Simulation summary

Crystal	Symmetry	Functional	Remark	Energy of formation [eV/atom]
InGa2Al2Sb5	I-4m2	r2SCAN+D3(BJ)-ATM+SOC	-	-0.2
Ti₃S₃SeTe₂	P31m	r2SCAN+D3(BJ)-ATM	-	-1.3
LaIrBiO6	P312	PBEsol	-	-1.7
Na2AgTlBr6	R3	GAM	-	-1.0
Pb₂Si	Imma	LAK	doubtful: it includes the strain energy of another functional's geometry	0.3
La₃YS₄	Cmmm	r²SCAN	-	-2.4
TlSiP	R3m	PBEsol	-	0.2
ordered Ca₄NSbTe₀.₅Se₀.₅	Amm2	HSE06	-	-1.4